Calculated properties

According to r²SCAN+rVV10, a shorted capacitor of polar (Pca21) Hf0.5Zr0.5O2 (001) between RuAl(110) electrodes (8 cation planes thick, ordered alloy, CsCl-type RuAl strained to fit the film, abrupt single-domain model, polarization counted from cubic fluorite, with 1/2 O removed and 1/2 F added for each outermost cation at its top interface, polarized toward the top interface, at the interface that the polarization points away from) (remark: not checked against measurements) has an areal density of contacts from the film's Zr to the electrode's Al of 2.5 per nm², a shortest length of contacts from the film's Zr to the electrode's Al of 2.96 Å, a mean length of contacts from the film's Zr to the electrode's Al of 2.99 Å, an areal density of contacts from the film's Hf to the electrode's Al of 5.0 per nm², a shortest length of contacts from the film's Hf to the electrode's Al of 3.08 Å and a mean length of contacts from the film's Hf to the electrode's Al of 3.24 Å.